{"compound": "Cu3Au-type Ni3Pt (311)", "system": "5.4 Å film", "method": "r²SCAN", "magnetic moment per atom [μB/atom]": 0.8}
{"compound": "zirconium molybdenum oxide (ZrMoO5)", "space_group": "C2/c, #15", "system": "point defect N_O (site 2 of 3), 10% N", "method": "HSE06", "calculated energy gap between occupied and unoccupied states [eV]": 2.402, "net μ_spin per cell [Bohr magnetons]": 1, "maximum spin magnetic moment on a single atom [Bohr magnetons]": 0.774}
{"compound": "Cr-Rh compound CrRh3", "space_group": "P-6m2, #187", "method": "MACE-MPA-0 (machine-learned potential)", "atomic volume [Å3/atom]": 14}
{"compound": "Pt-Ni-Cu compound PtNiCu2", "space_group": "I4/mmm, #139", "system": "point defect Pd_Ni, 1 in 8", "method": "r²SCAN", "density of electronic states g(E) within roughly 0.4 eV on either side of the Fermi level [states/eV per atom]": 1.029, "spin polarization near E_F [%]": -32.59, "maximum spin magnetic moment on a single atom [Bohr magnetons]": 0.600}
{"compound": "Ti2MoAu", "space_group": "Fm-3m", "method": "PBEsol", "elastic stiffness c44 [GPa]": 71.61, "Poisson's ratio from the Hill-averaged bulk and shear moduli": 0.344, "polycrystalline longitudinal sound velocity [km/s]": 5.117, "transverse wave speed c_T in a polycrystalline solid [km/s]": 2.496, "elastic-constant Debye temperature T_D [K]": 333.8}
{"compound": "lanthanum yttrium arsenide (LaY4As5)", "space_group": "C2/m, #12", "system": "(100) slab, 11.9 Å film", "method": "r²SCAN", "ionization potential [eV]": 4.0}
{"compound": "niobium nickel germanide (NbNiGe)", "space_group": "I4/mmm, #139", "method": "HSEsol", "density of electronic states g(E) within roughly 0.2 eV on either side of the Fermi level [states/eV per atom]": 0.518}
{"compound": "CaIrFeGe2", "space_group": "I-4m2", "system": "(100) surface, 4.1 Å film", "method": "PBEsol", "γ_surf [J m⁻²]": 1.4}
{"compound": "KOsOBr4", "space_group": "C2/m", "method": "r2SCAN+D3(BJ)", "formation energy per atom [eV/atom]": -1.1}
{"compound": "Zr4NS", "space_group": "I41md, #109", "method": "HSE06", "calculated band gap [eV]": 0.0}
{"compound": "ruthenium aluminum silicide (RuAl6Si2)", "space_group": "P-62m, #189", "system": "(10-10) slab, 17.5 Å film", "method": "r2SCAN+SOC", "γ_surf [J m⁻²]": 0.8}
{"compound": "Hf-Cu-Ga compound Hf4CuGa", "space_group": "P4/mcc, #124", "system": "(101) slab, 6.1 Å film", "method": "r2SCAN+SOC", "remark": "doubtful: it includes the strain energy of another functional's geometry", "γ_surf [J m⁻²]": 2.0}
{"compound": "YSc5S6", "space_group": "C2/m", "system": "(010) surface, 5.5 Å film", "method": "HSE06", "WF [eV]": 2.8}
{"compound": "MnSr2TeO6", "space_group": "I4/m, #87", "method": "optPBE-vdW", "remark": "not the ground state", "maximum spin magnetic moment on a single atom [Bohr magnetons]": 4.369}
{"compound": "Hf-Au-Zn compound HfAu2Zn", "system": "thin film exposing the (110) face, about 9 Å thick", "method": "PBEsol", "WF [eV]": 4.7}
{"compound": "molybdenum germanide (Mo2Ge3)", "space_group": "C2/m, #12", "method": "r²SCAN", "a [Å]": 13.13, "b-axis length [Å]": 3.195, "c-axis lattice parameter [Å]": 9.548, "mass per unit volume [g/cc]": 8.040, "mean NN distance [Å]": 2.546, "lattice parameter β (conventional cell) [degrees]": 122.3}